Simulation summary

Crystal; Space group; Case; Functional; Remark; Surface energy [J/m²]
GeP3; R-3m; (10-11) surface, 10.3 Å film; DFT-PBEsol; -; 0.57
ScZnAlO4; R3m; (11-20) facet, slab thickness = 4.9 Å; rigid-ion Morse (force field); -; 1.00
CaFe2P2; I4/mmm; (101) facet, slab thickness = 10.7 Å; DFT (r2SCAN); doubtful: it includes the strain energy of another functional's geometry; 1.86
rocksalt MgS; Fm-3m; (110) facet, slab thickness = 3.7 Å; MACE-MPA-0 (machine-learned potential); -; 0.59
SrCaPCl; P4/mmm; (110) facet, slab thickness = 15.2 Å; DFT-PBEsol; -; 0.34
GaTaO4; Pmc21; (010) facet, slab thickness = 15.0 Å; SevenNet-0 (machine-learned potential); -; 0.31
W2CoB2; Immm; (100) surface, 6.3 Å film; MACE-MPA-0 (machine-learned potential); -; 3.94
InGaPAs; P3m1; (11-20) facet, slab thickness = 6.1 Å; DFT-PBEsol; -; 0.63